compound; space group; case; functional; remark; result
tetragonal BCa3N3(110) slab; P4/mmm, tetragonal; 5.0 Å thick layer; HSE06@PBE; -; theoretical bandgap 1.84 eV
orthorhombic NiSi2Ti; Pmn21, orthorhombic; -; LDA; -; D(E) averaged from about 0.2 eV below to about 0.2 eV above EF 0.347 states/eV per atom
ZnHgSeTe; R3m; (11-20) surface, 6.4 Å film; GGA-PBEsol; -; surface energy 0.19 J m-2
trigonal AlAs2In2P; P3m1, trigonal; -; MACE-MPA-0 (machine-learned potential); -; bulk modulus B0 62 GPa
ZrGeO4; I41/a; (001) surface, 8.0 Å film; PBE0@PBE; -; theoretical bandgap 6.27 eV
MgO; I4/mmm; N substituting for O, under +0.8% of biaxial strain in the (001) plane, 1 in 27; r2SCAN+D3(BJ)-ATM; -; substitutional energy 6.26 eV
WMo; Cmmm; (010) surface, 4.4 Å film; vdW-DF; -; work function φ 4.25 eV
monoclinic HfS3 (hafnium trisulfide); P21/m, monoclinic; freestanding sheet, 2L; PBE+D3(BJ); -; "mean nearest-neighbor separation 2.343 Å; vertical distance between the top and bottom atoms 14.74 Å; mean layer spacing 8.854 Å"
orthorhombic Se3TeW2; Pmc21, orthorhombic; freestanding sheet, 1 monolayer; LDA; -; cleavage energy Ecl 0.35 J m-2
monoclinic CdI4Pb; P2/m, monoclinic; -; PBE+D3(BJ); doubtful; hole eff. mass (directional harmonic avg.) 1.084 m₀
monoclinic Ge3N8Si3; Cc, monoclinic; O_N (site 5 of 8), 1 of 16 replaced; GGA-PBEsol; -; "theoretical largest gap near EF 2.095 eV; theoretical E_LUMO − E_HOMO 0.000 eV"
tetragonal O4TiW(100) slab; I-4m2, tetragonal; 7.7 Å thick layer; WC; doubtful; D(E) averaged from about 0.2 eV below to about 0.2 eV above EF 0.130 states/eV per atom
monoclinic CdLaNaP4Zn3; Pm, monoclinic; -; LDA; -; hole eff. mass (directional harmonic avg.) 0.259 m₀
monoclinic GaIn2N6Sc3; C2/m, monoclinic; -; GGA-PBE; -; atomic volume 11.8 Å^3/atom
tetragonal SiC (silicon carbide); I4/mmm, tetragonal; ε_biaxial = +2%, strain plane (001); vdW-DF-cx; doubtful; D(E) averaged from about 0.4 eV below to about 0.4 eV above EF 0.132 states/eV per atom
Nb4AlC3; P63/mmc; -; SCAN; -; D(E) averaged from about 0.4 eV below to about 0.4 eV above EF 0.294 states/eV per atom